Computed values

Q: What does HSE06 give for SrCaPb2TeSe3 in Pm?
A: The highest zone-center phonon frequency of the computed cell is 184.9 cm^-1.

Task: estimate the r2SCAN result for SnCdCu2SeS3 in No. 8.
Answer: highest zone-center phonon frequency of the computed cell 334.1 cm^-1 and ΔH_mix relative to Cu2CdSnSe4 (I-42m) and Cu2CdSnS4 (I-42m) 2.664 meV/atom

Q: What does r2SCAN give for PbLi2GeTe2SSe in No. 8?
A: The highest zone-center phonon frequency of the computed cell is 359.5 cm^-1 and the ΔH_mix relative to Li2PbGeS3Se (Cm) and Li2PbGeTe3Se (Cm) is 12.27 meV/atom.

Task: estimate the r2SCAN result for Na5LiCl3Br3 in P1.
Answer: highest zone-center phonon frequency of the computed cell 317.9 cm^-1 and ΔH_mix relative to Li2ClBr (P-4m2) and Na2ClBr (P-4m2) 3.084 meV/atom

Q: What does rVV10 give for CdCP2 in P21/c (on the lattice of HgCP2)?
A: The highest zone-center phonon frequency of the computed cell is 1270 cm^-1.

Q: What does r2SCAN give for GaAl3N3P in No. 8?
A: The highest zone-center phonon frequency of the computed cell is 671.3 cm^-1 and the ΔH_mix relative to Ga4N3P (Cm) and Al4N3P (Cm) is 4.877 meV/atom.

Task: estimate the r2SCAN result for Ba3SrZn4O8 in Pm.
Answer: highest zone-center phonon frequency of the computed cell 670.0 cm^-1 and ΔH_mix relative to SrZnO2 (Pnma) and BaZnO2 (Pnma) 8.585 meV/atom

Q: What does r2SCAN give for Cd3ZnS4 in P-43m?
A: The highest zone-center phonon frequency of the computed cell is 299.1 cm^-1.

Q: What does r2SCAN give for In4NPSb2 in No. 82?
A: The highest zone-center phonon frequency of the computed cell is 470.7 cm^-1.

Task: estimate the r2SCAN+D3(BJ) result for Y2B2O4SeS in No. 8.
Answer: highest zone-center phonon frequency of the computed cell 1508 cm^-1 and ΔH_mix relative to YBO2Se (Cmc21) and YBO2S (Cmc21) 5.621 meV/atom

Q: What does PBEsol give for PbSbO2Br in No. 11?
A: The highest zone-center phonon frequency of the computed cell is 555.7 cm^-1.

Task: estimate the r2SCAN+D4 result for Cs6OS2 in No. 164.
Answer: highest zone-center phonon frequency of the computed cell 244.6 cm^-1

Task: estimate the PBEsol result for Cd5Mg3C4 in No. 215.
Answer: highest zone-center phonon frequency of the computed cell 459.9 cm^-1

Task: estimate the PBEsol result for CrCoCu2O4 in No. 12 ((001) biaxial strain, ε = +1.2%).
Answer: highest zone-center phonon frequency of the computed cell 716.9 cm^-1, largest atomic spin magnetic moment 2.384 Bohr magnetons, elastic strain energy 2.143 meV/atom and ⟨σ∥⟩ (tension positive) 2.814 GPa

Task: estimate the r2SCAN result for NaRbCsP in No. 186.
Answer: highest zone-center phonon frequency of the computed cell 174.3 cm^-1 and ΔH_mix relative to Rb2NaP (P63/mmc) and Cs2NaP (P63/mmc) 7.282 meV/atom

Q: What does PBEsol give for In2BaO4 in No. 182?
A: The highest zone-center phonon frequency of the computed cell is 812.7 cm^-1.